Task: estimate the PBEsol+D3(BJ) result for a neutral Sb monovacancy in ordered In₀.₂Al₀.₈P₀.₈Sb₀.₂ (space group R3m, rhombohedral) (supercell of 40 atoms).
Answer: cell spin magnetic moment 1 μ_B and max. atomic spin moment ms 0.431 μ_B

Task: estimate the HSE06 result for Sc₅NO₅ (space group C2/m, monoclinic) (remark: doubtful: it includes the strain energy of another functional's geometry).
Answer: ΔEf -3.2 eV per atom

Q: What does r2SCAN+D3(BJ) give for a W-on-Sr substitution (5-fold site) in Sr₅O₄ (space group I4/m, tetragonal) (on 1 of 20 sublattice sites)?
A: The substitutional energy is 6.0 eV.

Q: What does r2SCAN give for Sr4MgZnSb4 (space group Cm)?
A: The mean atomic volume is 33 Å³ per atom.

Q: What does HSE06 give for the (010) surface of Al2BAs3 (space group Imm2) (11.4 Å film)?
A: The γ_surf is 1.0 J/m².

Q: What does HISS give for the (100) facet of ordered Hg₀.₅Zn₀.₅Te (space group Pna2₁, orthorhombic) (d_slab = 7.7 Å)?
A: The calculated lowest direct bandgap is 2.124 eV.

Task: estimate the SevenNet-l3i5 (machine-learned potential) result for an Au-on-Hg substitution (next to 2 Se and 2 Te) in Hg₃SeTe₂ (space group Imm2, orthorhombic) (on 1 of 15 sublattice sites).
Answer: substitutional energy 0.4 eV

Q: What does r2SCAN+SOC give for Y₄BSe₃ (space group Cmmm, orthorhombic)?
A: The density of electronic states g(E) within roughly 0.4 eV on either side of the Fermi level is 0.269 states/eV per atom.